{"compound": "monolayer α-In2Se3 (tetrahedral In down) on Pb(110)", "method": "r2SCAN+rVV10 with HSE06 band edges", "remark": "this method failed a lab check: a barrier's change between two contacts, against spectra", "n-type SBH [eV]": 0.170, "p-type SBH [eV]": 1.37}